Calculated properties

At the binary-encounter-Bethe (BEB) theory on G0W0 levels//ωB97X-D3(BJ) level, gaseous PO(OMe)2 (name: dimethoxooxophosphorus) (remark: this method missed its lab check) shows a maximum total EI cross section of 13.6 Å².
At the r2SCAN level, a Zn atom (bonded to 4 O; 3.89 Å from the defect) at interstitial H (charge -1; as H on metal; nearest metals Zn at 1.7 Å, In at 2.0 Å, Zn at 2.8 Å, In at 3.3 Å and Zn at 3.4 Å) in a-In–Ga–Zn–O with cation ratio In:Ga:Zn = 1:1:4 (remark: not checked against measurements; a learned potential made the glass; usually not the lowest form at this charge; without the cell's charged background, about 0.2 eV higher per unit of positive charge; with the core hole its sign may differ) shows an initial-state ΔBE(Zn 1s) vs. the Zn mean in the defect-free film of -0.34 eV and an initial-state contribution to the Zn 1s binding energy shift, referenced to the same atom with no defect present of -0.12 eV.